First-principles data

Q: What does HSEsol+SOC give for the (11-20) surface of Sc2SbS in R-3m (9.5 Å film)?
A: The workfunction is 3.67 eV.